With r2SCAN, we obtain for Ag2CuNiIn4 [P-6m2, #187] (2 + 2 superlattice) a cell volume per atom of 18.8 Å3/atom.